Computed values

r2SCAN+rVV10 gives the etch step (*Si)GeCl3 + Cl(g) → *Si• + GeCl4(g) (Cl• breaking the last Ge-Si back bond, from the Ge side; once the site has reacted with 2 Cl2; Ge in place of the reacting Si atom) on Si(100)-(2×1):Cl with one Cl on each dimer atom (1.18 nm² cell) (remark: includes the strain of a crowded layer) a zero-point correction to the activation barrier from the adsorbed state of -0.01 eV.
r2SCAN+rVV10 gives the etch step (*O)SiF3 + HF(g) → *OH + SiF4(g) (HF breaking the last Si-O back bond; once the site has reacted with 2 HF) on amorphous SiO2 with an OH coverage of 4.1 nm⁻² (at a site where one Si atom starts bonded to F at 1.56, F at 1.57, F at 1.57, O at 1.60 Å, 1.45 nm² cell) (remark: one patch of a glass that a learned potential made; one site of one small amorphous model; the surface is metastable, as it has a lower form) a zero-point correction to the activation barrier from the adsorbed state of -0.09 eV, a ΔZPE of the transition state relative to the separated reactants of 0.00 eV, a ZPE correction to the adsorption energy before reaction of 0.09 eV and a zero-point vibrational energy correction to the overall reaction energy, separated reactants to separated products of 0.08 eV.
r2SCAN+rVV10 gives the etch step (*Ge)(*Si)SiCl2 → the surface without it + SiCl2(g) (SiCl2 leaving; once the site has reacted with 1 HCl) on Si0.5Ge0.5(100)-(2×1), with one Cl on each dimer atom (1.22 nm² cell) (remark: includes the strain of a crowded layer; one random arrangement of the alloy; the saddle may be that of another motion) a ZPE(TS) − ZPE(IS) of -0.06 eV.
r2SCAN+rVV10 gives the etch step (*N)2SiF2 + Cl2(g) → (*N)SiClF2 + *NCl (Cl2 breaking the Si-N back bond; once the site has reacted with 1 HF; the site also has a dative bond to *NH2) on β-phase Si3N4(0001) with mixed surface termination, 6.0 NH2 plus 6.0 NH per nm² (1.50 nm² cell) a zero-point correction to the activation barrier from the adsorbed state of -0.04 eV, a ΔZPE of the transition state relative to the separated reactants of -0.02 eV, a ZPE correction to the adsorption energy before reaction of 0.03 eV and a zero-point correction to ΔE_r, infinitely separated reactants to product of 0.03 eV.